First-principles data

TiSe2 (space group Pca21), at 2 GPa by PBEsol (remark: doubtful: it includes the strain energy of another functional's geometry) → ΔH relative to P42/nmc -177.7 meV per atom